{"compound": "single Mo adatom at a close-packed step on Mo(110) with Bi in every other edge site", "method": "r2SCAN+rVV10", "remark": "the adatom is metastable, as it's lower once it enters or rearranges the surface; the slab's magnetism may be an artefact; the added element's arrangement is assumed", "first-neighbor distance to Mo at the foot of the step [angstrom]": 2.37, "QTAIM charge at the foot of the step [e]": -0.07, "absolute Hirshfeld spin magnetic moment at the base of the step [Bohr magnetons]": 0.01}